Calculated properties

| formula | case | method | remark | log10 of the net rate per site in s⁻¹ at 150 °C, for this reaction in the absence of competing ones | log10 of the net rate per site in s⁻¹ at 250 °C, for this reaction in the absence of competing ones | log10 of the net rate per site in s⁻¹ at 350 °C, for this reaction in the absence of competing ones |
|---|---|---|---|---|---|---|
| (001)-oriented monoclinic HfO2 with an aminated surface of 3.8 NH2 bridges and 3.8 OH bridges per nm² | reaction [C6H5N]H* + HfCl4 → [C6H5N]HfCl3* + HCl at a full inhibitor layer of aniline (bound by aniline + NH2* → C6H6N* + NH3; 3.8 per nm²), less one molecule per cell,, 1.06 nm² periodic slab, gas held at 10 Pa | transition-state theory on HSE06-D3(BJ)//r²SCAN+rVV10 | not checked against measurements; from a constrained structure, not a true saddle; the slab has a lower form; the true top may be higher; with estimated vibrations | -4.6 | -1.3 | 1.1 |